crystal, symmetry, system, theory, "theoretical direct gap Eg,dir [eV]"
SrCaMg4Al4N8, P1, +1.5% biaxial strain in the (001) plane, r2SCANh, 3.654
PbCd3SeTe3, R3m, -, HSE06, 1.797